Co-Ni-Al compound CoNiAl₃ (P3m1, No. 156); rMS-RPBEl (remark: doubtful: it includes the strain energy of another functional's geometry); ΔE_mix vs. P3̄m1 Co₂Al₃ and P3̄m1 Ni₂Al₃ -2.894 meV atom⁻¹